formula & symmetry & theory & calculated minimum direct band gap [eV] \\
\hline
trigonal LaAuZnSb$_{2}$ & P3m1 & HSE06 hybrid DFT & 0.199 \\